Q: What does r²SCAN give for Ti3Ir2NiGa2Al (space group Amm2)?
A: The volume is 15 Å³ per atom.

Task: estimate the BLYP result for La5CSe4 (space group I4).
Answer: volume 29 Å³ per atom